PtLaSb (F-43m) / the relaxation of a second structure type (r2SCAN) / DFT energy gap difference (ZrBeSi-type minus starting phase): -0.31 eV / ΔV/V for the transformation to the ZrBeSi structure type: -4.2 %